{"compound": "BaYTe2F", "space_group": "P4/mmm", "method": "HSE06", "computed band gap [eV]": 1.49}
{"compound": "Cr₄InNiSe₈", "space_group": "F4̄3m, No. 216", "method": "HSE06", "computed band gap [eV]": 1.02}
{"compound": "PaBa₂N₃", "space_group": "C2/m, No. 12", "method": "HSE06", "computed band gap [eV]": 1.32}
{"compound": "SrLa6Te8", "space_group": "Fm-3m", "method": "HSE06", "computed band gap [eV]": 0.00}
{"compound": "RhSBr", "space_group": "F-43m", "method": "HSE06", "computed band gap [eV]": 2.07}
{"compound": "Cs3Tb2YSe6", "space_group": "C2/m", "method": "HSE06", "remark": "4f levels left out", "computed band gap [eV]": 2.58}
{"compound": "IrRhEu", "space_group": "Imma, No. 74", "method": "HSE06", "computed band gap [eV]": 0.00}
{"compound": "La₇Ca₂", "space_group": "P3̄1m, No. 162", "method": "r2SCAN", "computed band gap [eV]": 0.00}